[DFT-r2SCAN] Sr2ZnIrO6 (I4/m, no. 87): largest atomic magnetic moment = 1.14 μB, spontaneous magnetization = 0.00 T, energy gain of the FM state over the most stable alternative spin configuration = -51 meV per magnetic atom
[r²SCAN+U] LiV2O5 (P2_1/m, no. 11): largest atomic magnetic moment = 0.59 μB, spontaneous magnetization = 0.00 T, energy gain of the FM state over the most stable alternative spin configuration = -7 meV per magnetic atom
[DFT-PBE] FeICl2 (C2, no. 5): largest atomic magnetic moment = 3.41 μB, spontaneous magnetization = 0.00 T, energy gain of the FM state over the most stable alternative spin configuration = -114 meV per magnetic atom
[DFT-r2SCAN] Co2NbMoO8 (P1): largest atomic magnetic moment = 2.44 μB, spontaneous magnetization = 0.00 T, energy gain of the FM state over the most stable alternative spin configuration = -69 meV per magnetic atom
[DFT-PBE] BaNd2NiO5 (Immm, no. 71) (remark: 4f moments left out): largest atomic magnetic moment = 1.39 μB, spontaneous magnetization = 0.00 T, energy gain of the FM state over the most stable alternative spin configuration = -133 meV per magnetic atom
[r²SCAN+U] ScMoBr6 (Pmma, no. 51): largest atomic magnetic moment = 2.29 μB, spontaneous magnetization = 0.00 T, energy gain of the FM state over the most stable alternative spin configuration = -102 meV per magnetic atom
[DFT-r2SCAN] iron(III) oxide (Fe2O3) (P-1, no. 2): largest atomic magnetic moment = 3.87 μB, spontaneous magnetization = 0.54 T, energy gain of the FM state over the most stable alternative spin configuration = -301 meV per magnetic atom [observed: Fe2O3 (α, corundum, R-3c): ordered moment = 5 μB (for Fe); Fe2O3 (γ): saturation magnetisation = 0.478 T (298 K)]
[r²SCAN+U] Cs2NaWBr6 (Fm-3m, no. 225): largest atomic magnetic moment = 2.10 μB, spontaneous magnetization = 0.00 T, energy gain of the FM state over the most stable alternative spin configuration = -3 meV per magnetic atom
[r²SCAN+rVV10] NaFeSe2 (Fdd2): largest atomic magnetic moment = 3.47 μB, spontaneous magnetization = 0.00 T, energy gain of the FM state over the most stable alternative spin configuration = -431.3 meV per magnetic atom
[r²SCAN+rVV10] BaAgF6 (P-1): largest atomic magnetic moment = 0.38 μB, spontaneous magnetization = 0.00 T, energy gain of the FM state over the most stable alternative spin configuration = -3 meV per magnetic atom
[r²SCAN+U] sodium nickel fluoride (NaNiF3) (Pnma, no. 62): largest atomic magnetic moment = 1.74 μB, spontaneous magnetization = 0.00 T, energy gain of the FM state over the most stable alternative spin configuration = -40 meV per magnetic atom [observed: ordered moment = 2.2 μB (perovskite, for Ni, neutron diffraction); NaNiF3 (phase not stated): saturation moment per atom = 0.0118 μB (in a saturating field, 77 K, weak ferromagnetic moment of canted antiferromagnet)]
[DFT-PBE] Gd3ScS6 (Pmn21): largest atomic magnetic moment = 6.91 μB, spontaneous magnetization = 0.38 T, energy gain of the FM state over the most stable alternative spin configuration = -3 meV per magnetic atom
[HSE06+D3] K3Cr4F12 (R-3): largest atomic magnetic moment = 3.14 μB, spontaneous magnetization = 0.00 T, energy gain of the FM state over the most stable alternative spin configuration = -1 meV per magnetic atom
[r²SCAN+U] molybdenum trifluoride (MoF3) (Fd-3m, no. 227): largest atomic magnetic moment = 1.75 μB, spontaneous magnetization = 0.00 T, energy gain of the FM state over the most stable alternative spin configuration = -18 meV per magnetic atom [observed: MoF3 (distorted ReO3 type, R-3c): ordered moment = 3 μB (for Mo)]
[DFT-r2SCAN] CdVF4 (P2_1/c, no. 14) (remark: the magnetic order is undecided): largest atomic magnetic moment = 2.24 μB, spontaneous magnetization = 0.47 T, magnitude of the spin polarization at the Fermi level = 67 %, energy gain of the FM state over the most stable alternative spin configuration = 0.0 meV per magnetic atom
[DFT-r2SCAN] LaMnSiF (P4/nmm, no. 129): largest atomic magnetic moment = 3.62 μB, spontaneous magnetization = 0.00 T, magnitude of the spin polarization at the Fermi level = 0.0 %, energy gain of the FM state over the most stable alternative spin configuration = -268 meV per magnetic atom